Computed values

Within r2SCAN, Ba2Ti6O11N2 (Cm) is found to have an electronic permittivity of 5.78, an ionic permittivity of 36.3, a refractive index of 2.40, a birefringence of 0.376, a reflectance below the gap of 0.170 and an electronic polarisability of 39.6 Å³ per formula unit.
Within HSE06, cubic IrMgO6Sr2 (Fm-3m, #225) is found to have an electronic permittivity of 5.20, a refractive index of 2.28, a birefringence of 0.000, a reflectance below the gap of 0.152 and an electronic polarisability of 17.1 Å³ per formula unit.
Gd6MoO12 (R-3) was studied in r2SCAN and HSE06, where its electronic permittivity equals 4.32, its ionic permittivity equals 24.6, its refractive index equals 2.08, its birefringence equals 0.057, its reflectance below the gap equals 0.123 and its electronic polarisability equals 33.5 Å³ per formula unit.
Within r2SCAN, monoclinic AgAs3O8 (C2/m, #12) is found to have an electronic permittivity of 3.64, an ionic permittivity of 6.62, a refractive index of 1.91, a birefringence of 0.162, a reflectance below the gap of 0.097 and an electronic polarisability of 17.7 Å³ per formula unit.
Ba3Rh2WO9 (P63/mmc) was studied in r2SCAN, where its electronic permittivity equals 6.24, its ionic permittivity equals 13.6, its refractive index equals 2.50, its birefringence equals 0.177, its reflectance below the gap equals 0.183 and its electronic polarisability equals 30.9 Å³ per formula unit.
Within HSE06, Ge2V2O7 (C2/c) is found to have an electronic permittivity of 3.49, a refractive index of 1.87, a birefringence of 0.100, a reflectance below the gap of 0.092 and an electronic polarisability of 15.2 Å³ per formula unit.
Within r2SCAN+U and HSE06, Co2(PO4)(OH) (Pnnm) is found to have an electronic permittivity of 2.90, an ionic permittivity of 3.49, a refractive index of 1.70, a birefringence of 0.030, a reflectance below the gap of 0.068 and an electronic polarisability of 9.37 Å³ per formula unit.
orthorhombic CN4Si2 (Aea2, #41) was studied in r2SCAN, where its electronic permittivity equals 3.34, its ionic permittivity equals 2.95, its refractive index equals 1.83, its birefringence equals 0.402, its reflectance below the gap equals 0.086 and its electronic polarisability equals 9.67 Å³ per formula unit.
Within HSE06, trigonal HfSSe (P3m1, #156) is found to have an electronic permittivity of 7.87, a refractive index of 2.80, a birefringence of 0.819, a reflectance below the gap of 0.225 and an electronic polarisability of 11.9 Å³ per formula unit. When HfSSe (CdI2 type, P-3m1) is measured, the electronic permittivity is 9.8 (in the basal plane, 298 K, infrared reflectance).
Within HSE06, hexagonal As2BaCa (P-6m2, #187) is found to have an electronic permittivity of 7.11, a refractive index of 2.67, a birefringence of 0.569, a reflectance below the gap of 0.207 and an electronic polarisability of 19.9 Å³ per formula unit.
Within r2SCAN and r2SCAN+rVV10, CsTmCdTe3 (Cmcm) is found to have an electronic permittivity of 6.06, an ionic permittivity of 5.63, a refractive index of 2.46, a birefringence of 0.416, a reflectance below the gap of 0.178 and an electronic polarisability of 32.6 Å³ per formula unit.
Within HSE06, SbPS (P1) is found to have an electronic permittivity of 8.88, a refractive index of 2.98, a birefringence of 0.341, a reflectance below the gap of 0.248 and an electronic polarisability of 13.7 Å³ per formula unit.